First-principles data

crystal	space group	functional	remark	result
ordered RbSi0.5Ge0.5H3	#6	r²SCAN+SOC	-	formation energy from the elements -0.2 eV/atom
HfPt2Si2	#139	r2SCAN meta-GGA	without LO-TO splitting	highest optical phonon frequency at Γ 557 cm^-1